Cu1 Li2 S3 Se1 V1 [Cm] by DFT (r2SCAN) → average electron effective mass 2.09 m0
La3 P3 Se1 Sr3 Te2 [Cm] by DFT (r2SCAN) (remark: doubtful) → average electron effective mass 0.40 m0
Br1 H1 P2 Sr4 [R-3m] by DFT (r2SCAN) → average electron effective mass 0.71 m0
Cd1 O6 Se1 Ti1 [P312] by DFT-PBEsol → average electron effective mass 0.41 m0
Hg3 S1 Se2 [C2/c] by DFT-PBEsol → average electron effective mass 0.25 m0
Ag1 Al1 O5 S1 [C2/c] by DFT (r2SCAN) → average electron effective mass 0.46 m0
Fr2AgBiCl6 [Fm-3m] by r2SCAN+D3(BJ)-ATM → average electron effective mass 0.38 m0
Fe1 Li1 O6 Sn2 [R3] by r2SCAN+rVV10 (remark: not the ground state; doubtful) → average electron effective mass 4.15 m0
Ca1 Mo1 O6 Pb2 [C2/m] by DFT (r2SCAN) → average electron effective mass 0.85 m0
Ba1 Cu1 La1 S2 Se1 [Cmcm] by PBEsol+D3 → average electron effective mass 0.75 m0
InSc3O6 [R-3] by DFT-PBEsol (remark: doubtful) → average electron effective mass 0.60 m0
GaAl2NP2 [Imm2] by DFT-PBEsol → average electron effective mass 0.16 m0
Ag2 Br3 Cs1 [Immm] by WC → average electron effective mass 0.27 m0
Cd1 Mg4 O6 Zn1 [C2/m] by DFT-PBEsol → average electron effective mass 0.29 m0
Ag1 Cu1 O4 S1 [I-4] by TASK → average electron effective mass 0.58 m0
Cu3 Na1 S4 Ti1 [P-43m] by DFT (r2SCAN) → average electron effective mass 1.63 m0
BeZnSnSiAs4 [I-4] by DFT (LDA) → average electron effective mass 0.28 m0
C1 Hf2 N4 [P-3m1] by GLLB-SC → average electron effective mass 0.94 m0
Ba3Y4O9 [R-3] by r2SCAN+rVV10 → average electron effective mass 0.49 m0
Mo1 N3 Y1 [P2₁/m] by DFT (r2SCAN) → average electron effective mass 0.87 m0
Cs2 O8 Pb1 S1 Se1 [R3m] by mBJ → average electron effective mass 0.94 m0
O3 Sb1 Y1 [R3m] by SCAN+rVV10 → average electron effective mass 0.66 m0
Al1 As3 In3 Sb1 [Pmm2] by hybrid DFT (HSE06) → average electron effective mass 0.05 m0
Sn2PdTeS4Se [P1] by r2SCAN+D3(BJ) (remark: doubtful) → average electron effective mass 0.74 m0